Calculated properties

At the HSE06 ΔSCF on r²SCAN+rVV10 geometries level, a Cl atom (in Cl5W; bonded to W; Cl-W 2.31 Å) of reacted WCl6 (split into Cl5W (on O and Zr) and Cl (on Zr)) on pristine (-111) facet of m-ZrO2 (adsorption density 0.75 nm⁻²) (remark: its lab check passed, but had no case like this; other products may be lower; less sure, as electrons probably drifted into a level that the hole pulls down) shows a Cl 2p3/2 binding energy (referenced to the vacuum level of the adsorbate-free surface, calibrated to one measured line) of 204.39 eV.
At the r²SCAN ΔSCF on HSE06 geometries level, an added Cl atom (bonded to 2 Ga at 2.34 to 2.46 Å with an angle of 76°; 1.0 Å into the amorphous SiO2 from the interface at the Ga face (0001) of GaN) at a Ga dangling bond (backed by three N) with added Cl (charge 0; 0.1 Å into the amorphous SiO2 from the interface at the Ga face (0001) of GaN) in a stack of SiO2 on the polar faces of GaN (remark: atoms' shifts narrowly missed their lab check; one small model of the interface) shows a Cl 2p3/2 line position on the binding-energy scale (GaN VBM at zero, calibrated to one measured line) of 197.18 eV.
According to r²SCAN ΔSCF on r²SCAN+rVV10 geometries, a Cl atom (in ClTi; bonded to Ti) of the adsorbed product of the step O-H* + (O)2TiCl2* → (O)3TiCl* + HCl (earlier: TiCl4 binds at O-H and loses Cl as HCl, then the grafted group loses Cl as HCl to another O-H) on hydroxylated α-Al2O3(0001) slab carrying 15.3 bridging OH groups per square nanometer of surface (adsorption density 0.73 nm⁻²) (remark: its lab check passed, but had no case like this; the product may have lower forms) has a Cl 2p3/2 binding energy (referenced to the vacuum level of the adsorbate-free surface, calibrated to one measured line) of 202.94 eV.
According to r²SCAN ΔSCF on r²SCAN+rVV10 geometries, a Cl atom (bonded to Zn of the surface; accepting 2 H bonds from O) of reacted SiMe3Cl (split into C3H10OSi (with OH from the slab, with no bond to the surface) and Cl (on Zn)) on hydroxylated wurtzite ZnO(10-10) slab with surface densities of 3.0 terminal OH, 3.0 bridging OH and 3.0 H2O per nm² (adsorption density 0.75 nm⁻²) (remark: its lab check passed, but had no case like this; other products may be lower) has a Cl 2p3/2 binding energy (referenced to the vacuum level of the adsorbate-free surface, calibrated to one measured line) of 203.41 eV.
According to PBEsol ΔSCF on r²SCAN+rVV10 geometries, a Cl atom (bonded to 3 Pt of the surface) of adsorbed atomic Cl on clean Pt(111) surface (adsorption density 0.94 nm⁻²) has an EB(Cl 2p3/2) (EF = 0, calibrated to one experimental line) of 198.63 eV.
According to r²SCAN ΔSCF on r²SCAN+rVV10 geometries, a Cl atom (bonded to Si, and to Ru of the surface; one of 2 alike) of intact adsorbed SiMe2Cl2 on clean Ru(0001) surface (adsorption density 0.99 nm⁻²) (remark: its lab check passed, but had no case like this; at best metastable, as a reacted form is lower) has an EB(Cl 2p3/2) (EF = 0, calibrated to one experimental line) of 200.37 eV.
According to r²SCAN ΔSCF on r²SCAN+rVV10 geometries, a Cl atom (bonded to Hf, and to Si of the surface; one of 2 alike) of intact adsorbed HfCl4 on pristine β-Si3N4(10-10) (adsorption density 0.76 nm⁻²) (remark: its lab check passed, but had no case like this; partly dissociated, with a bond stretched by over 18%; at best metastable, as a reacted form is lower) has a Cl 2p3/2 binding energy (referenced to the vacuum level of the adsorbate-free surface, calibrated to one measured line) of 206.21 eV.
At the HSE06 ΔSCF on r²SCAN+rVV10 geometries level, a Cl atom (in Cl3HMoO2; bonded to Mo; accepting 2 H bonds from O; one of 2 alike) of the adsorbed product of the step O-MoCl4* + H2O2 → O-MoCl3(OOH)* + HCl (earlier: MoCl5 binds at O-H and loses Cl as HCl) on (101)-oriented α-cristobalite SiO2 with a single-silanol surface concentration of 4.9 × 10¹⁴ cm⁻² (adsorption density 0.61 nm⁻²) (remark: its lab check passed, but had no case like this; the product may have lower forms) shows a Cl 2p3/2 binding energy (referenced to the vacuum level of the adsorbate-free surface, calibrated to one measured line) of 204.67 eV.
At the PBEsol ΔSCF on r²SCAN+rVV10 geometries level, a Cl atom (bonded to Ta of the surface) of reacted InCl3 (split into Cl2In (on Ta) and Cl (on Ta)) on clean, distorted cubic TaN(100) surface (adsorption density 0.65 nm⁻²) (remark: its lab check passed, but had no case like this; the thin slab distorts; the surface is metastable, as it has a lower form; the slab is probably too thin, so it may be 0.4 eV off; other products may be lower) shows an EB(Cl 2p3/2) (EF = 0, calibrated to one experimental line) of 198.39 eV.
According to HSE06 ΔSCF on r²SCAN+rVV10 geometries, a Cl atom (in Cl3Ti; bonded to Ti; accepting an H bond from S; one of 3 alike) of the adsorbed product of the step S-H* + TiCl4 → S-TiCl3* + HCl on Ge(100)-2×1 surface saturated with H–Ge–Ge–SH dimers, all oriented the same way within a row (adsorption density 0.78 nm⁻²) (remark: its lab check passed, but had no case like this; the product may have lower forms; less sure, as electrons probably drifted into a level that the hole pulls down) has a Cl 2p3/2 binding energy (referenced to the vacuum level of the adsorbate-free surface, calibrated to one measured line) of 204.22 eV.
According to HSE06 ΔSCF on r²SCAN+rVV10 geometries, a Cl atom (bonded to In of the surface) of the adsorbed product of the step TiCl4 → TiCl3* + Cl* on InP(110) (clean surface) (adsorption density 0.68 nm⁻²) (remark: its lab check passed, but had no case like this; the product may have lower forms) has a Cl 2p3/2 binding energy (referenced to the vacuum level of the adsorbate-free surface, calibrated to one measured line) of 202.49 eV.
At the RPBE ΔSCF on r²SCAN+rVV10 geometries level, a Cl atom (bonded to P, and to Rh of the surface) of intact adsorbed PCl3 on bare Rh(111) (coverage 1.01 per nm²) (remark: its lab check passed, but had no case like this; at best metastable, as a reacted form is lower) shows an EB(Cl 2p3/2) (EF = 0, calibrated to one experimental line) of 199.11 eV.